Simulation summary

Calculations on Pt (Fm-3m) with HSE06 yield a m_spin(Pt) of 0.57 μ_B.